| Compound | Symmetry | Method | Result |
|---|---|---|---|
| orthorhombic BaPbSe₂ | Pmm2 | r²SCAN+rVV10 | electric field gradient Vzz at Ba -1.27 ×10²¹ V/m²; barium electric field gradient (EFG) asymmetry parameter 0.26; magnitude of CQ(Ba) 7.23 MHz; highest Ba NQR frequency 3.66 MHz; electric field gradient Vzz at Pb 5.55 ×10²¹ V/m²; lead electric field gradient (EFG) asymmetry parameter 0.36 |
| orthorhombic BaSi₆ON₈ | Imm2 | r2SCAN | electric field gradient Vzz at Ba -8.51 ×10²¹ V/m²; barium electric field gradient (EFG) asymmetry parameter 0.85; magnitude of CQ(Ba) 48.6 MHz; highest Ba NQR frequency 27.0 MHz; electric field gradient Vzz at O 8.15 ×10²¹ V/m²; oxygen electric field gradient (EFG) asymmetry parameter 0.49 |
| Na8SnP4 | Fd-3m | r2SCAN | electric field gradient Vzz at Sn 0.00 ×10²¹ V/m²; electric field gradient Vzz at P 8.11 ×10²¹ V/m²; phosphorus electric field gradient (EFG) asymmetry parameter 0.00 |
| Ba2PuAmO6 | Immm | r²SCAN+U | electric field gradient Vzz at Ba 0.41 ×10²¹ V/m²; barium electric field gradient (EFG) asymmetry parameter 0.29; magnitude of CQ(Ba) 2.37 MHz; highest Ba NQR frequency 1.20 MHz |